Calculated properties

* Li-Mg-Pd-Sn compound LiMgPdSn in No. 93: GGA-PBEsol mean density of states in a window of roughly ±0.4 eV centred on E_F 0.288 states/eV per atom, energy relative to the F-43m ordering 73.15 meV atom⁻¹
* GeSi5 in P2/c, +3% biaxial strain in the (001) plane: HSE06 hybrid DFT length of lattice vector a 5.640 Å, unit-cell edge length b 5.640 Å, length of lattice vector c 8.511 Å, calculated density 2.770 g/cm³, mean NN distance 2.393 Å, minimum first-shell distance around Ge 2.426 Å